{"formula": "AlGa2As3", "sg": "Cmc2_1, #36", "case": "ordered Cmc21 structure with 33% unlike-atom pairs", "xc": "WC", "calculated lowest direct bandgap [eV]": 0.818}
{"formula": "LuSF", "sg": "R-3m, #166", "case": "shear strain of +2.25% between the [0001] and [11-20] directions", "xc": "DD-PBE0", "calculated lowest direct bandgap [eV]": 4.770}
{"formula": "Pd2GeS6", "sg": "C2/m, #12", "xc": "r2SCAN meta-GGA", "calculated lowest direct bandgap [eV]": 0.955}
{"formula": "Ti3ZnLi2O8", "sg": "P2_13, #198", "case": "(001)-plane biaxial strain: -0.8%", "xc": "HSE06 hybrid DFT", "calculated lowest direct bandgap [eV]": 4.934}